Simulation summary

Compound  Space group  Case  Theory  Rise of the phonon-limited resistivity with temperature at 300 K in r2SCAN, with any correction for spin-orbit coupling [% per K]
W7Ti  P4/mmm  -  Ziman's formula (on r2SCAN's electron-phonon coupling, with PBEsol's spin-orbit correction)  0.377
Au5Ag2Pd5  P-4m2  spin-orbit: if heavy  Ziman's formula (on r2SCAN's electron-phonon coupling, with PBEsol's spin-orbit correction)  0.350
TiWC2  P63/mmc  spin-orbit: if heavy  Ziman's formula (on r2SCAN's electron-phonon coupling, with PBEsol's spin-orbit correction)  0.488
ThCaH4  P4/mmm  spin-orbit: if heavy  Ziman's formula (on r2SCAN's electron-phonon coupling, with PBEsol's spin-orbit correction)  0.424
Au2Na4O  P4/nmm  spin-orbit: if heavy  Ziman's formula (on r2SCAN's electron-phonon coupling, with PBEsol's spin-orbit correction)  0.349
Au2Ag3K  P6/mmm  spin-orbit: if heavy  Ziman's formula (on r2SCAN's electron-phonon coupling, with PBEsol's spin-orbit correction)  0.340
Hf3ZrB4  Pmm2  spin-orbit: if heavy  Ziman's formula (on r2SCAN's electron-phonon coupling, with PBEsol's spin-orbit correction)  0.420
Al2Th  P6/mmm  spin-orbit: if heavy  Ziman's formula (on r2SCAN's electron-phonon coupling, with PBEsol's spin-orbit correction)  0.379
D022 Pt3Ta  -  spin-orbit: if heavy  Ziman's formula (on r2SCAN's electron-phonon coupling, with PBEsol's spin-orbit correction)  0.352
Bi3Lu4Te  Pm-3m  spin-orbit: if heavy  Ziman's formula (on r2SCAN's electron-phonon coupling, with PBEsol's spin-orbit correction)  0.343
Mo3P2Te2  R3m  spin-orbit: if heavy  Ziman's formula (on r2SCAN's electron-phonon coupling, with PBEsol's spin-orbit correction)  0.389
Pd5Mg5Sb  P3m1  spin-orbit: if heavy  Ziman's formula (on r2SCAN's electron-phonon coupling, with PBEsol's spin-orbit correction)  0.358
Al4Cd3MgAc2  P-4m2  spin-orbit: if heavy  Ziman's formula (on r2SCAN's electron-phonon coupling, with PBEsol's spin-orbit correction)  0.364
PtPdLi2  P-6m2  spin-orbit: if heavy  Ziman's formula (on r2SCAN's electron-phonon coupling, with PBEsol's spin-orbit correction)  0.365
Pd3Te4  R-3m  spin-orbit: if heavy  Ziman's formula (on r2SCAN's electron-phonon coupling, with PBEsol's spin-orbit correction)  0.345
AsTeSe4  C2/m  -  Ziman's formula (on r2SCAN's electron-phonon coupling, with PBEsol's spin-orbit correction)  0.344
TaGeSi  I4mm  spin-orbit: if heavy  Ziman's formula (on r2SCAN's electron-phonon coupling, with PBEsol's spin-orbit correction)  0.383
Zr2CI2  P-3m1  spin-orbit: if heavy  Ziman's formula (on r2SCAN's electron-phonon coupling, with PBEsol's spin-orbit correction)  0.421
Os4Hf3Sc  Im-3m  spin-orbit: if heavy  Ziman's formula (on r2SCAN's electron-phonon coupling, with PBEsol's spin-orbit correction)  0.362
Ta2VRe2  I4mm  -  Ziman's formula (on r2SCAN's electron-phonon coupling, with PBEsol's spin-orbit correction)  0.381
Zn2Pt3Ba  Cmcm  -  Ziman's formula (on r2SCAN's electron-phonon coupling, with PBEsol's spin-orbit correction)  0.339
NiLu3C4  Immm  spin-orbit: if heavy  Ziman's formula (on r2SCAN's electron-phonon coupling, with PBEsol's spin-orbit correction)  0.452
AlPt2  Fm-3m  spin-orbit: if heavy  Ziman's formula (on r2SCAN's electron-phonon coupling, with PBEsol's spin-orbit correction)  0.358